Calculated properties

r2SCAN run on Pb3Zr2TiO9 (space group Cm) finished: energy harvesting figure of merit in the optimum orientation = 82.3 GPa
r2SCAN run on Nd4O4Se3 (space group No. 38) finished: energy harvesting figure of merit in the optimum orientation = 17.8 GPa
r2SCAN+rVV10 and r2SCAN run on Au2BaGeS4 (space group No. 23) finished: energy harvesting figure of merit in the optimum orientation = 0.35 GPa
r2SCAN run on NbSb3P6O24 (space group No. 146) finished: energy harvesting figure of merit in the optimum orientation = 3.8 GPa
r2SCAN run on BiTeO3F (space group No. 29) finished: energy harvesting figure of merit in the optimum orientation = 5.9 GPa
r2SCAN run on Ba2TeO5 (space group C2) finished: energy harvesting figure of merit in the optimum orientation = 6.3 GPa